DFT results

Compound; Space group; Functional; Remark; Energy of formation [eV per atom]
rhombohedral WTeO6; R-3, rhombohedral; DFT-LDA; -; -1.79
HfTiZrNi4Sb4; I-4; DFT (PBEsol); -; -0.63
orthorhombic NbV5C2N4; Amm2, orthorhombic; r²SCAN+SOC; doubtful: it includes the strain energy of another functional's geometry; -0.83
orthorhombic AuTi3; Cmcm, orthorhombic; r2SCAN meta-GGA; -; -0.28
ZrCu2Ni2Ga; Imm2; SOGGA; -; -0.34
Ir2CuAl; Fm-3m; r2SCAN meta-GGA; -; -0.41
tetragonal PoAlGaTe4; I-4, tetragonal; DFT (PBEsol); -; -0.26
MgHf3N; Pm-3m; vdW-DF; -; -0.70
monoclinic ZrSrP2O8; C2/m, monoclinic; r2SCAN meta-GGA; -; -3.06
monoclinic B2Al2PAs3; Cm, monoclinic; DFT-LDA; doubtful: it includes the strain energy of another functional's geometry; -0.07
AuAgIn3Sn; Pmm2; PET-MAD-S 1.6 (machine-learned potential); -; -0.12
trigonal Zn2NaRbSb2; P-3m1, trigonal; r2SCAN meta-GGA; -; -0.46